Simulation summary

Within DFT-HSE06, Mo-substitutional Bi in freestanding ML 2H-MoTe₂ (remark: such sites, shapes and spins missed their lab check) is found to have a minimum Bi–Te distance for defect charge +1 of 2.97 Å, a Bader partial charge on the Bi atom, cell charge +1 of 0.79 e, a minimum Bi–Te distance for defect charge 0 of 2.99 Å, a Bader partial charge on the Bi atom, cell charge 0 of 0.82 e, a minimum Bi–Te distance for defect charge -1 of 2.96 Å and a Bader partial charge on the Bi atom, cell charge -1 of 0.84 e.